Computed values

| formula | case | theory | remark | result |
|---|---|---|---|---|
| amorphous In2O3 | O atom (bonded to 4 In at 2.09 to 2.26 Å), defect-free, quenched sample 7 | r2SCAN with semicore states | such values missed their lab check; a learned potential made the glass | quadrupole coupling C_Q of ¹⁷O 2.46 MHz |
| amorphous multicomponent oxide with In, Ga and Zn cations in a mole ratio of 4:1:1 | O atom (bonded to 3 In; 3.58 Å from the defect) at an O vacancy (charge +2; the missing O was bonded to 4 In; nearest metals In at 2.2 Å, In at 2.4 Å, In at 2.5 Å, In at 2.7 Å and In at 3.6 Å) | HSE06 on r2SCAN geometries | such values missed their lab check; a learned potential made the glass | quadrupole coupling C_Q of ¹⁷O 4.22 MHz |
| amorphous GaZnO_x (Ga/Zn = 1/5) | O atom (bonded to 1 Ga and 3 Zn; to 1 Ga and 2 Zn without the defect; 3.26 Å from the defect) at an O vacancy holding one H (charge -1; as H on metal; the missing O was bonded to 4 Zn; nearest metals Zn at 1.6 Å, Zn at 1.8 Å, Zn at 2.1 Å, Zn at 2.3 Å and Zn at 3.1 Å) | HSE06 on r2SCAN geometries | such values missed their lab check; a learned potential made the glass; it may ionize in a larger cell; metals trap two of the electrons, and in HSE06 such forms are almost never as stable as charge +1; the sign means little, as η is near 1 | quadrupole coupling C_Q of ¹⁷O -2.40 MHz |
| amorphous GaZnO_x (Ga/Zn = 2/1) | O atom (bonded to 3 Ga; 3.22 Å from the defect) at interstitial H (charge -1; as a hydroxyl; nearest metals Ga at 2.3 Å, Zn at 2.5 Å, Ga at 2.7 Å, Zn at 2.8 Å and Ga at 2.9 Å) | LAK on r2SCAN geometries | such values missed their lab check; a learned potential made the glass; metals trap two of the electrons | quadrupole coupling C_Q of ¹⁷O 5.07 MHz |
| amorphous In-Ga-Zn oxide (In:Ga:Zn = 2:1:3) | O atom (bonded to 1 In, 1 Ga and 2 Zn; 3.50 Å from the defect) at two interstitial H from a split H2 (charge 0; as one H on metal and a hydroxyl; the metals nearest to either H are Zn at 1.7 Å, Zn at 1.8 Å, Zn at 2.2 Å, In at 2.6 Å and In at 2.8 Å) | LAK on r2SCAN geometries | such values missed their lab check; a learned potential made the glass; the sign means little, as η is near 1 | quadrupole coupling C_Q of ¹⁷O -1.88 MHz |
| amorphous multicomponent oxide with In, Ga and Zn cations in a mole ratio of 1:4:1 | O atom (bonded to 1 In and 2 Ga; 2.84 Å from the defect) at interstitial H (charge -1; as a hydroxyl; nearest metals Ga at 2.4 Å, Ga at 2.7 Å, In at 2.8 Å, In at 3.0 Å and Ga at 3.1 Å) | LAK on r2SCAN geometries | such values missed their lab check; a learned potential made the glass; metals trap two of the electrons, and in HSE06 such forms are almost never as stable as charge +1 | quadrupole coupling C_Q of ¹⁷O 3.88 MHz |
| amorphous InGaO_x (In/Ga = 1/1) | O atom (neighbours Ga at 1.93 Å (which has 4 O), In at 2.12 Å (4 O), In at 2.18 Å (5 O), In at 2.42 Å (6 O); 2.65 Å from the defect) at an O vacancy with one H 4.3 Å away (charge -1; as H on metal; the missing O was bonded to 1 In and 2 Ga; the metals nearest to the vacant site are Ga at 1.6 Å, Ga at 1.7 Å, In at 1.8 Å, Ga at 2.7 Å and Ga at 4.2 Å) | LAK on r2SCAN geometries | such values missed their lab check; a learned potential made the glass; metals trap two of the electrons, and in HSE06 such forms are almost never as stable as charge +1 | quadrupole coupling C_Q of ¹⁷O 2.95 MHz; field-gradient asymmetry η 0.24 |
| amorphous InZnO_x (In/Zn = 1/2) | O atom (bonded to 2 In and 2 Zn; to 2 In and 3 Zn without the defect; 3.41 Å from the defect) at an O vacancy holding two H (charge 0; as two H on metals; the missing O was bonded to 2 In and 2 Zn; nearest metals In at 2.1 Å, Zn at 2.2 Å, Zn at 2.4 Å, In at 2.8 Å and Zn at 3.0 Å) | LAK on r2SCAN geometries | such values missed their lab check; a learned potential made the glass; includes a lasting rearrangement of the glass | quadrupole coupling C_Q of ¹⁷O 1.64 MHz |
| amorphous InZnO_x (In/Zn = 1/3) | O atom (bonded to 1 In and 2 Zn; 3.19 Å from the defect) at an O vacancy (charge 0; the missing O was bonded to 1 In and 3 Zn; nearest metals Zn at 1.8 Å, Zn at 1.9 Å, In at 2.2 Å, Zn at 2.8 Å and Zn at 3.4 Å) | DFT (r2SCAN) | such values missed their lab check; a learned potential made the glass | quadrupole coupling C_Q of ¹⁷O 4.11 MHz; field-gradient asymmetry η 0.80 |
| amorphous In-Zn oxide (In:Zn = 5:1) | O atom (bonded to 4 In; 3.03 Å from the defect) at interstitial H (charge +1; as a hydroxyl; nearest metals In at 2.6 Å, In at 2.6 Å, In at 2.6 Å, In at 2.8 Å and In at 3.4 Å) | LAK on r2SCAN geometries | such values missed their lab check; a learned potential made the glass; the sign means little, as η is near 1 | quadrupole coupling C_Q of ¹⁷O 1.05 MHz |
| amorphous In-Ga oxide (In:Ga = 1:2) | O atom (bonded to 1 In and 2 Ga; 2.61 Å from the defect) at an O vacancy holding one H (charge -1; as H on metal; the missing O was bonded to 2 In and 2 Ga; nearest metals In at 1.8 Å, Ga at 2.0 Å, In at 2.1 Å, Ga at 2.5 Å and Ga at 3.7 Å) | HSE06 on r2SCAN geometries | such values missed their lab check; a learned potential made the glass; metals trap two of the electrons, and in HSE06 such forms are almost never as stable as charge +1 | quadrupole coupling C_Q of ¹⁷O 5.71 MHz |
| amorphous multicomponent oxide with In, Ga and Zn cations in a mole ratio of 2:3:1 | O atom (bonded to 2 In and 1 Ga; 3.25 Å from the defect) at an O vacancy (charge 0; the missing O was bonded to 2 In and 2 Ga; nearest metals Ga at 1.6 Å, In at 2.0 Å, In at 2.2 Å, Ga at 2.2 Å and Zn at 3.5 Å) | LAK on r2SCAN geometries | such values missed their lab check; a learned potential made the glass | quadrupole coupling C_Q of ¹⁷O 3.34 MHz |
| amorphous GaZnO_x (Ga/Zn = 1/2) | O atom (bonded to 1 Ga and 3 Zn; 3.29 Å from the defect) at interstitial H (charge -1; as H on metal; nearest metals Zn at 1.7 Å, Zn at 1.8 Å, Zn at 2.7 Å, Zn at 3.0 Å and Zn at 3.3 Å) | DFT (r2SCAN) | such values missed their lab check; a learned potential made the glass; usually not the lowest form at this charge; includes a lasting rearrangement of the glass | quadrupole coupling C_Q of ¹⁷O 1.96 MHz; field-gradient asymmetry η 0.81 |
| amorphous multicomponent oxide with In, Ga and Zn cations in a mole ratio of 2:1:2 | O atom (bonded to 1 In and 2 Zn; 2.82 Å from the defect) at an O vacancy with one H 2.3 Å away (charge -1; as H on metal; the missing O was bonded to 2 In and 1 Zn; the metals nearest to the vacant site are In at 1.6 Å, In at 1.8 Å, Zn at 2.3 Å, Zn at 2.8 Å and Zn at 3.3 Å) | DFT (r2SCAN) | such values missed their lab check; a learned potential made the glass; metals trap two of the electrons, and in HSE06 such forms are almost never as stable as charge +1 | quadrupole coupling C_Q of ¹⁷O 5.81 MHz; field-gradient asymmetry η 0.08 |
| low-density amorphous InGaZnO4 (4.75 g/cm³) | O atom (bonded to 1 In, 1 Ga and 1 Zn; 3.14 Å from the defect) at an O vacancy holding one H (charge +1; as H on metal; the missing O was bonded to 2 In and 1 Ga; nearest metals Ga at 1.7 Å, In at 2.2 Å, In at 2.3 Å, Ga at 3.0 Å and Zn at 3.1 Å) | LAK on r2SCAN geometries | such values missed their lab check; a learned potential made the glass | quadrupole coupling C_Q of ¹⁷O -3.51 MHz |
| amorphous multicomponent oxide with In, Ga and Zn cations in a mole ratio of 1:1:2 | O atom (bonded to 1 Ga and 3 Zn; 3.01 Å from the defect) at an O vacancy with one H 3.4 Å away (charge -1; as H on metal; the missing O was bonded to 1 Ga and 3 Zn; the metals nearest to the vacant site are Zn at 1.5 Å, Ga at 1.6 Å, Zn at 2.8 Å, Zn at 3.3 Å and Zn at 3.4 Å) | DFT (r2SCAN) | such values missed their lab check; a learned potential made the glass; metals trap two of the electrons, and in HSE06 such forms are almost never as stable as charge +1 | quadrupole coupling C_Q of ¹⁷O 2.43 MHz; field-gradient asymmetry η 0.75 |